Calculated properties

1. V_O with 2 added H near the a-HfO$_{2}$/a-SiO$_{2}$ interface, 5.5 Å into the a-HfO$_{2}$ from interface 1: r²SCAN (remark: one site in one model; a lower structure may be missing; the passivant doesn't stay bonded at the defect; not checked against measurements) E$_{bind}$ (>0 if bound) with respect to 2 separate H_i at 3.8 Å inside a-HfO$_{2}$, E$_{F}$ at the a-HfO$_{2}$ valence-band maximum -0.17 eV